r²SCAN gives B at a vacancy trap on the Al sublattice of Ru₂Al₃ [I4/mmm] (lowest-energy Al site, B coordinated by 4 Ru and 1 Al) a Bader charge of B of -0.32 e and a Bader volume of B of 9.3 Å³.
r²SCAN gives the B interstitial in AuAl₂ [Fm-3m] (energetically preferred kick-out site, B on the Au site with the Au atom pushed off-lattice, B coordinated by 8 Al) a Bader charge of B of -2.89 e and a Bader volume of B of 24.9 Å³.